Calculated properties

Task: estimate the rev-vdW-DF2//r²SCAN+rVV10 result for the reaction Hf(Me2amd)3* + F* → Hf vacancy + HfF(Me2amd)3(g) (Me2amd = N,N'-dimethylacetamidinate) at a top Hf atom (originally bonded to 5 F and 1 O) on amorphous-phase HfO$_{2}$, θ(F) = 6.7 nm⁻² (1.19 nm² surface cell) (remark: not checked against measurements; a state may be metastable; crowded by its periodic images; one patch of a glass that a learned potential made; the surface is metastable, as it has a lower form).
Answer: desorption energy of the volatile etch product 4.11 eV

Q: What does rev-vdW-DF2//r²SCAN+rVV10 give for the reaction Al(NMe2)2* + F* → Al vacancy + AlF(NMe2)2(g) at a top Al atom (originally bonded to 5 F) on fivefold-coordinated site on the α-AlF$_{3}$ (01$\bar{1}$2) surface (1.92 nm² surface cell) (remark: not checked against measurements; a state may be metastable)?
A: The desorption energy of the volatile etch product is 3.98 eV.

Task: estimate the HSE06-D3(BJ)//r²SCAN+rVV10 result for the reaction Al(HCOO)3* → Al vacancy + Al(HCOO)3(g) at a top Al atom (originally bonded to 3 O and 3 F) on fluorinated α-Al2O3(0001), with 15.3 F per nm² (1.37 nm² cell) (remark: not checked against measurements).
Answer: desorption energy of the volatile etch product 2.93 eV

Q: What does r²SCAN+rVV10 give for the reaction Hf(hfac)2* + 2 F* → Hf vacancy + HfF2(hfac)2(g) at a top Hf atom (originally bonded to 6 F) on HfF$_{4}$(100) surface (1.52 nm² surface cell) (remark: not checked against measurements; a state may be metastable; crowded by its periodic images)?
A: The desorption energy of the volatile etch product is 4.02 eV.

Q: What does ωB97M-V//r²SCAN+rVV10 give for the reaction Zr(hfac)* + 3 F* → ZrF3(hfac)(g) at the added Zr atom (originally bonded to 6 F) on β-ZrF$_{4}$(100) with one extra ZrF$_{4}$ unit (1.54 nm² surface cell) (remark: not checked against measurements)?
A: The desorption energy of the volatile etch product is 2.52 eV.

Task: estimate the rev-vdW-DF2//r²SCAN+rVV10 result for the reaction ZnCl2(N2H4)2* + 2 H* (on O) → Zn vacancy holding 2 H + ZnCl2(N2H4)2(g) at a top Zn atom (originally bonded to 3 O) on adsorbate-free wurtzite ZnO(10$\bar{1}$0) (1.34 nm² surface cell) (remark: not checked against measurements; a state may be metastable; the last uptake includes an O atom's return to its site).
Answer: desorption energy of the volatile etch product 3.24 eV

Task: estimate the HSE06-D3(BJ)//r²SCAN+rVV10 result for the reaction Ga(hfac)2* + F* → Ga vacancy + GaF(hfac)2(g) at a top Ga atom (originally bonded to 6 F) on GaF3(01-12) at its sixfold site (2.01 nm² cell) (remark: not checked against measurements; a state may be metastable).
Answer: desorption energy of the volatile etch product 3.40 eV

Task: estimate the r²SCAN+rVV10 result for the reaction NiH* + Cl* → Ni vacancy + NiHCl(g) at a top Ni atom (originally bonded to 5 Cl) on NiCl2(10-14) (1.44 nm² cell) (remark: not checked against measurements; a state may be metastable).
Answer: desorption energy of the volatile etch product 3.08 eV

Q: What does ωB97M-V//r²SCAN+rVV10 give for the reaction Ga(tfac)* + 2 F* → Ga vacancy + GaF2(tfac)(g) (tfac = trifluoroacetylacetonate) at a top Ga atom (originally bonded to 3 F and 2 O) on (010) surface of fluorinated β-Ga$_{2}$O$_{3}$, 11.6 F atoms/nm² (1.37 nm² surface cell) (remark: not checked against measurements; a state may be metastable; the surface is metastable, as it has a lower form)?
A: The desorption energy of the volatile etch product is 4.88 eV.

Task: estimate the RPBE//r²SCAN+rVV10 result for the reaction Cu(TMEDA)* + 2 Cl* → Cu vacancy + CuCl2(TMEDA)(g) (TMEDA = tetramethylethylenediamine) at a top Cu atom (originally bonded to 4 Cl) on CuCl$_{2}$(001) surface (1.67 nm² surface cell) (remark: not checked against measurements; a lower magnetic state may exist; a state may be metastable; its electronic state is in doubt).
Answer: desorption energy of the volatile etch product -0.03 eV

Q: What does rev-vdW-DF2//r²SCAN+rVV10 give for the reaction In(NMe2)* + 2 F* → In vacancy + InF2(NMe2)(g) at a top In atom (originally bonded to 3 O and 3 F) on surface-fluorinated bixbyite In$_{2}$O$_{3}$(111) (F coverage: 3.4 atoms/nm²) (1.78 nm² surface cell) (remark: not checked against measurements)?
A: The desorption energy of the volatile etch product is 5.13 eV.

Q: What does r²SCAN+rVV10 give for the reaction Hf(Me2amd)* + 3 F* → Hf vacancy + HfF3(Me2amd)(g) (Me2amd = N,N'-dimethylacetamidinate) at a top Hf atom (originally bonded to 6 F) on amorphous HfF$_{4}$ (1.39 nm² surface cell) (remark: not checked against measurements; one site of one small amorphous model)?
A: The desorption energy of the volatile etch product is 3.74 eV.

Q: What does rev-vdW-DF2//r²SCAN+rVV10 give for the reaction Hf(OCH3)4* → Hf vacancy + Hf(OCH3)4(g) at a top Hf atom (originally bonded to already come out onto the surface, 6.3 Å from its site, and has 6 F) on fluorinated monoclinic HfO2(-111), with 18.3 F per nm² (in a rebuilt form of the surface, 1.31 nm² cell) (remark: not checked against measurements; includes a rearrangement of the surface; the surface has many rebuilt forms, and lower ones may exist; the surface is metastable, as it has a lower form)?
A: The desorption energy of the volatile etch product is 3.17 eV.

Task: estimate the RPBE//r²SCAN+rVV10 result for the reaction Mg(py)* + 2 Cl* → Mg vacancy + MgCl2(py)(g) (py = pyridine) at a top Mg atom (originally bonded to 5 Cl) on MgCl$_{2}$(10$\bar{1}$4) surface (1.56 nm² surface cell) (remark: not checked against measurements).
Answer: desorption energy of the volatile etch product 1.48 eV